According to HSE06, a vacant O site with 2 N occupying 2 adjacent O sites, near the amorphous SiO2/amorphous InGaZnO4 interface (1.3 angstroms inside the InGaZnO4 (amorphous) from interface 1) (remark: one site in one model; the defect moves or rebonds away from this site; a nearby site is lower; a lower state of another sort isn't counted; includes a wider rearrangement of the stack; an unsure charge correction; this method missed its lab check) has a transition level above valence band of amorphous InGaZnO4 (+4/+3) of 1.34 eV.